DFT results

PBE0-D3(BJ)//ωB97X-D3(BJ) predicts that the gas-phase dissociative electron attachment e⁻ + ReO3F → ReO2F⁻ + O (remark: not checked against measurements) has a thermodynamic energy threshold E_thr at 0 K of 3.74 eV. r²SCAN-D4//ωB97X-D3(BJ) predicts that the gas-phase dissociative ionization e⁻ + Ru(acac)(cod) → Ru(cod)⁺ + acac + 2 e⁻ (acac: acetylacetonato, cod: 1,5-cyclooctadiene) (remark: not checked against measurements) has a thermodynamic energy threshold E_thr at 0 K of 10.41 eV. B2GP-PLYP-D3(BJ)//ωB97X-D3(BJ) predicts that the electron-impact fragmentation of Se(CF3)Cl gas into the cation Se(CF3)⁺ and the atomic anion Cl⁻ (remark: not checked against measurements) has a thermodynamic energy threshold E_thr at 0 K of 8.92 eV. B2GP-PLYP-D3(BJ)//ωB97X-D3(BJ) predicts that dissociative electron capture by gaseous SiH2(CO) to give SiH(CO) + H⁻ (remark: not checked against measurements) has a thermodynamic energy threshold E_thr at 0 K of 2.40 eV. PBE0-D3(BJ)//ωB97X-D3(BJ) gives the gas-phase dissociative electron attachment e⁻ + TeCl(NHMe) → Te(NHMe) + Cl⁻ (remark: not checked against measurements) a thermodynamic energy threshold E_thr at 0 K of -0.74 eV. B2GP-PLYP-D3(BJ)//ωB97X-D3(BJ) gives the gas-phase ion-pair process e⁻ + CH2FCH2 → CH2F⁺ + CH2⁻ + e⁻ (parent molecule: 2-fluoroethyl radical) (remark: not checked against measurements) a thermodynamic energy threshold E_thr at 0 K of 12.68 eV. r²SCAN-D4//ωB97X-D3(BJ) gives the gas-phase dissociative electron attachment e⁻ + WHF3 → WHF2 + F⁻ (remark: not checked against measurements; a ground state's spin is unsure) a thermodynamic energy threshold E_thr at 0 K of 2.38 eV. CCSD(T)//ωB97X-D3(BJ) predicts that the gas-phase ion-pair formation e⁻ + CF3CH=CF2 → CF2CHCF2⁺ + F⁻ + e⁻ (parent molecule: 1,1,3,3,3-pentafluoropropene) (remark: not checked against measurements) has a thermodynamic energy threshold E_thr at 0 K of 9.21 eV. PBE0-D3(BJ)//ωB97X-D3(BJ) predicts that e + SiH(NH2)3 → H + Si(NH2)3+ + 2e (dissociative ionization, gas phase) (remark: not checked against measurements) has a thermodynamic energy threshold E_thr at 0 K of 9.25 eV. CCSD(T)//ωB97X-D3(BJ) gives the electron-induced loss of a singly charged fluorine cation from gas-phase CHF3 leaving neutral CHF2 and 2 free electrons a thermodynamic energy threshold E_thr at 0 K of 22.75 eV. ωB97M-V//ωB97X-D3(BJ) predicts that the gas-phase dissociative ionization e⁻ + MoO2FCl → MoOFCl + O⁺ + 2 e⁻ (remark: not checked against measurements) has a thermodynamic energy threshold E_thr at 0 K of 19.67 eV. B2GP-PLYP-D3(BJ)//ωB97X-D3(BJ) predicts that dissociative electron capture by CI to give C + I⁻ in the gas phase (remark: not checked against measurements) has a thermodynamic energy threshold E_thr at 0 K of -0.33 eV. B2GP-PLYP-D3(BJ)//ωB97X-D3(BJ) predicts that the gas-phase dissociative electron attachment e⁻ + Zr(tBu)Cl3 → ZrCl3 + tBu⁻ (remark: not checked against measurements) has a thermodynamic energy threshold E_thr at 0 K of 2.89 eV. PBE0-D3(BJ)//ωB97X-D3(BJ) gives the gas-phase ion-pair formation e⁻ + SiMe2(NHtBu) → SiMe(NHtBu)⁺ + CH3⁻ + e⁻ (remark: not checked against measurements) a thermodynamic energy threshold E_thr at 0 K of 9.51 eV. ωB97M-V//ωB97X-D3(BJ) gives the gas-phase dissociative ionization e⁻ + AsH2(NCO) → AsH(NCO)⁺ + H + 2 e⁻ (remark: not checked against measurements) a thermodynamic energy threshold E_thr at 0 K of 11.41 eV. PBE0-D3(BJ)//ωB97X-D3(BJ) predicts that the gas-phase ion-pair formation e⁻ + ZrCl3(NHtBu) → ZrCl2(NHtBu)⁺ (rearranged) + Cl⁻ + e⁻ (remark: not checked against measurements) has a thermodynamic energy threshold E_thr at 0 K of 8.00 eV. ωB97M-V//ωB97X-D3(BJ) predicts that the gas-phase ion-pair formation e⁻ + MgH(vinyl) → MgH⁺ + C2H3⁻ + e⁻ (remark: not checked against measurements) has a thermodynamic energy threshold E_thr at 0 K of 9.29 eV. PBE0-D3(BJ)//ωB97X-D3(BJ) gives the gas-phase ion-pair formation e⁻ + AlHEt2 → AlEt2⁺ + H⁻ + e⁻ (remark: not checked against measurements) a thermodynamic energy threshold E_thr at 0 K of 8.88 eV. ωB97M-V//ωB97X-D3(BJ) predicts that the gas-phase dissociative electron attachment e⁻ + Ru(acac)(CO) → Ru(acac)⁻ + CO (acac: acetylacetonato) (remark: not checked against measurements) has a thermodynamic energy threshold E_thr at 0 K of 1.71 eV. ωB97M-V//ωB97X-D3(BJ) predicts that the gas-phase dissociative electron attachment e⁻ + Mg(SMe)2 → Mg(SMe)⁻ + SMe (remark: not checked against measurements) has a thermodynamic energy threshold E_thr at 0 K of 1.81 eV. ωB97M-V//ωB97X-D3(BJ) gives the gas-phase dissociative electron attachment e⁻ + ZnEtF → ZnF⁻ + C2H5 (remark: not checked against measurements) a thermodynamic energy threshold E_thr at 0 K of 1.04 eV. CCSD(T)//ωB97X-D3(BJ) gives dissociative electron capture by gaseous AsO(OH) to give As(OH) + O⁻ (remark: not checked against measurements) a thermodynamic energy threshold E_thr at 0 K of 4.26 eV. B2GP-PLYP-D3(BJ)//ωB97X-D3(BJ) predicts that the gas-phase dissociative ionization e⁻ + AsH(NMe2) → As(NMe2) + H⁺ + 2 e⁻ (remark: not checked against measurements; a ground state's spin is unsure) has a thermodynamic energy threshold E_thr at 0 K of 16.42 eV. ωB97M-V//ωB97X-D3(BJ) gives the gas-phase dissociative ionization e⁻ + NMe3 → CH2NMe2⁺ + H + 2 e⁻ (parent molecule: trimethylamine) a thermodynamic energy threshold E_thr at 0 K of 9.38 eV. PBE0-D3(BJ)//ωB97X-D3(BJ) predicts that the gas-phase ion-pair formation e⁻ + ReO(NMe2) → Re(NMe2)⁺ + O⁻ + e⁻ (remark: not checked against measurements; a ground state's spin is unsure) has a thermodynamic energy threshold E_thr at 0 K of 12.05 eV. PBE0-D3(BJ)//ωB97X-D3(BJ) gives the electron-induced loss of a singly charged hydrogen cation from gas-phase BH(OH)2 leaving neutral B(OH)2 and 2 free electrons (remark: not checked against measurements) a thermodynamic energy threshold E_thr at 0 K of 17.96 eV. CCSD(T)//ωB97X-D3(BJ) gives the gas-phase ion-pair formation e⁻ + InH2(OSiMe3) → InH(OSiMe3)⁺ + H⁻ + e⁻ (remark: not checked against measurements) a thermodynamic energy threshold E_thr at 0 K of 9.00 eV. r²SCAN-D4//ωB97X-D3(BJ) gives the gas-phase reaction e + GaH3(NH3) → NH3⁺ + GaH3 + 2e (remark: not checked against measurements) a thermodynamic energy threshold E_thr at 0 K of 10.82 eV. B2GP-PLYP-D3(BJ)//ωB97X-D3(BJ) gives the process e⁻ + ReO3(NH2) → ReO3 + NH2⁻ (dissociative attachment, gas phase) (remark: not checked against measurements) a thermodynamic energy threshold E_thr at 0 K of 3.47 eV. PBE0-D3(BJ)//ωB97X-D3(BJ) gives the reaction ZrCl4(py)(g) + e⁻ → ZrCl4⁻(g) + C5H5N(g) (py: pyridine) (remark: not checked against measurements) a thermodynamic energy threshold E_thr at 0 K of -0.63 eV. r²SCAN-D4//ωB97X-D3(BJ) gives dissociative electron capture by gaseous Nb(O)H to give NbH + O⁻ (remark: not checked against measurements) a thermodynamic energy threshold E_thr at 0 K of 6.11 eV. CCSD(T)//ωB97X-D3(BJ) predicts that the gas-phase ion-pair formation e⁻ + CF3CH=CHCF3 → CF3CHCH⁻ + CF3⁺ + e⁻ (parent molecule: (E)-1,1,1,4,4,4-hexafluoro-2-butene) (remark: not checked against measurements) has a thermodynamic energy threshold E_thr at 0 K of 12.10 eV.